Simulation summary

Within GGA-PBEsol, ordered Ga$_{0.5}$Al$_{1.5}$O$_3$ (R32) is found to have a theoretical density of 4.614 g cm⁻³, an avg. NN distance r$_{NN}$ of 1.881 Å, a lattice parameter a of 4.838 Å and a lattice parameter c of 26.28 Å.